Within r2SCAN+rVV10, the etch step (*Si)SiH3 + HCl(g) → *SiH + SiH3Cl(g) (HCl breaking the last Si-Si back bond) on Si(111) capped by a monolayer of H, one on each topmost Si (A = 1.15 nm² per surface cell) is found to have a silicon-chlorine distance in the transition-state geometry, for the bond that forms of 2.67 angstrom, a silicon-hydrogen distance in the transition-state geometry, for the bond that forms of 1.75 angstrom, a r(Cl-H) at the TS, bond broken of 1.82 angstrom, a Si–Si distance at the saddle point, bond broken by the reaction of 2.59 angstrom and a minimum possible magnitude of the TS imaginary frequency of 619 1/cm. The etch step (*O)3Si(CF3) + HCl(g) → (*O)3SiCl + CHF3(g) (HCl replacing CF3) on hydroxylated (101) face of α-cristobalite (SiO2) bearing 4.9 Q³ silanols per nm² (1.63 nm² slab model) was studied in r2SCAN+rVV10, where its Si-Cl distance at the transition state (a bond that the reaction forms) equals 2.86 Å, its C-H distance at the transition state (a bond that the reaction forms) equals 1.33 Å, its scissile Cl–H bond length in the transition structure equals 1.75 angstrom, its scissile Si–C bond length in the transition structure equals 2.46 angstrom and its lower bound on the magnitude of the TS imaginary frequency equals 800 1/cm.